{"formula": "Pb6S5Se", "sg": "P-3m1", "case": "neutral S vacancy (VS) (site 1 of 3), 36-atom supercell", "xc": "hybrid DFT (HSE06)", "calculated max. energy gap near E_F [eV]": 0.520, "calculated energy of the lowest unoccupied state relative to the highest occupied state [eV]": 0.520}
{"formula": "GaCuMg2Se4", "sg": "I-42m", "xc": "hybrid DFT (HSE06)", "calculated max. energy gap near E_F [eV]": 2.227, "calculated energy of the lowest unoccupied state relative to the highest occupied state [eV]": 2.227}